Computed values

When an ordered monolayer of the phosphonic acid C10H6F17O3P (R-PO(OH)2 → RPO3* + H2, R = 1H,1H,2H,2H-perfluorodecyl) on (110) face of bare molybdenum (2.86 × 10¹⁴ molecules/cm², 1 per cell) is calculated with r2SCAN+rVV10 on rev-vdW-DF2 geometries (remark: not checked against measurements), the ΔE<sub>rxn</sub> per molecule (vs uncoated surface + gas, negative if favourable) is -4.25 eV and the work function Φ of the uncoated substrate is 4.76 eV.
We ran optB88-vdW on rev-vdW-DF2 geometries on an ordered monolayer of the thiol C2H6S (R-SH → RS* + ½ H2, R = ethyl) on (111) face of bare copper (5.21 × 10¹⁴ molecules/cm², 2 per cell) (remark: not checked against measurements; without the metal adatoms that real thiolates bind) and found that its ΔE<sub>rxn</sub> per molecule (vs uncoated surface + gas, negative if favourable) is -1.22 eV.
We ran rev-vdW-DF2 on an ordered monolayer of the amine C6H7N (R-NH2 → RNH2*, R = phenyl) on bare W(110) (3.54 molecules per nm², 1 per cell) (remark: not checked against measurements) and found that its ΔE<sub>rxn</sub> per molecule (vs uncoated surface + gas, negative if favourable) is -1.33 eV, its SAM formation energy per area vs the unfunctionalized surface and gas-phase precursor (favorable when negative) is -4.7 eV/nm² and its work function Φ of the uncoated substrate is 5.07 eV.
When an ordered monolayer of the thiol C10H5F17S (R-SH → RS* + H*, R = 1H,1H,2H,2H-perfluorodecyl, H* on a surface anion) on bare anatase TiO<sub>2</sub>(101) slab (3.45 × 10¹⁴ molecules/cm², 2 per cell) is calculated with BEEF-vdW on rev-vdW-DF2 geometries (remark: not checked against measurements; protons moved, so the layer isn't quite the equation's product), the ΔE<sub>rxn</sub> per molecule (vs uncoated surface + gas, negative if favourable) is -1.36 eV.
We ran r2SCAN+rVV10 on rev-vdW-DF2 geometries on an ordered monolayer of the silanetriol C11H26O3Si (O-H* + R-Si(OH)3 → O-Si(OH)2R* + H2O, R = undecyl) on hydroxyl-covered (0001) plane of α-phase Al<sub>2</sub>O<sub>3</sub> with 15.3 × 10¹⁴ bridging OH groups per cm² (5.11 × 10¹⁴ molecules/cm², 1 per cell) (remark: not checked against measurements; the silanes aren't cross-linked) and found that its ΔE<sub>rxn</sub> per molecule (vs uncoated surface + gas, negative if favourable) is -0.82 eV.
We ran r2SCAN+rVV10 on rev-vdW-DF2 geometries on an ordered monolayer of the phosphonic acid C6H7O3P (R-PO(OH)2 → RPO3H* + ½ H2, R = phenyl) on (0001) face of bare ruthenium (4.54 × 10¹⁴ molecules/cm², 2 per cell) (remark: not checked against measurements) and found that its ΔE<sub>rxn</sub> per molecule (vs uncoated surface + gas, negative if favourable) is -2.78 eV and its work function Φ of the uncoated substrate is 5.16 eV.
When an ordered monolayer of the carboxylic acid C11H5F17O2 (R-COOH → RCOO* + H*, R = 1H,1H,2H,2H-perfluorodecyl, H* on a surface anion) on bare (001)-oriented monoclinic HfO<sub>2</sub> surface (3.79 × 10¹⁴ molecules/cm², 1 per cell) is calculated with optB88-vdW on rev-vdW-DF2 geometries (remark: not checked against measurements; includes a rearrangement of the surface), the ΔE<sub>rxn</sub> per molecule (vs uncoated surface + gas, negative if favourable) is -3.64 eV.
We ran optB88-vdW on rev-vdW-DF2 geometries on an ordered monolayer of the carboxylic acid C13H26O2 (R-COOH → RCOO* + ½ H2, R = dodecyl) on bare Co(0001) (4.76 molecules per nm², 1 per cell) (remark: not checked against measurements) and found that its ΔE<sub>rxn</sub> per molecule (vs uncoated surface + gas, negative if favourable) is -2.50 eV.
When an ordered monolayer of the sulfonic acid C4H10O3S (R-SO3H → RSO3* + H*, R = butyl, H* on a surface anion) on bare (001)-oriented monoclinic WO<sub>3</sub> surface (1.84 × 10¹⁴ molecules/cm², 1 per cell) is calculated with optB88-vdW on rev-vdW-DF2 geometries (remark: not checked against measurements; protons moved, so the layer isn't quite the equation's product), the ΔE<sub>rxn</sub> per molecule (vs uncoated surface + gas, negative if favourable) is -1.93 eV.
When an ordered monolayer of the alkene C6H12 (Si-H* + R-CH=CH2 → Si-CH2CH2R*, R = butyl) on Si(111), with one H on each top Si atom (5.21 molecules per nm², 2 per cell) is calculated with optB88-vdW on rev-vdW-DF2 geometries (remark: not checked against measurements), the ΔE<sub>rxn</sub> per molecule (vs uncoated surface + gas, negative if favourable) is -1.46 eV.
We ran rev-vdW-DF2 on an ordered monolayer of the phosphonic acid C8H19O3P (R-PO(OH)2 → RPO3H* + ½ H2, R = octyl) on clean TiN(100) (3.2 × 10¹⁴ molecules/cm², 2 per cell) (remark: not checked against measurements) and found that its ΔE<sub>rxn</sub> per molecule (vs uncoated surface + gas, negative if favourable) is -3.57 eV, its SAM formation energy per area vs the unfunctionalized surface and gas-phase precursor (favorable when negative) is -11.4 eV/nm² and its work function Φ of the uncoated substrate is 3.18 eV.
We ran r2SCAN+rVV10 on rev-vdW-DF2 geometries on an ordered monolayer of the sulfonic acid C18H38O3S (R-SO3H → RSO3* + H*, R = octadecyl, H* on a surface anion) on clean Cu<sub>2</sub>O(111) (3.23 × 10¹⁴ molecules/cm², 1 per cell) (remark: not checked against measurements; a non-stoichiometric surface may be more stable; includes a rearrangement of the surface) and found that its ΔE<sub>rxn</sub> per molecule (vs uncoated surface + gas, negative if favourable) is -3.61 eV.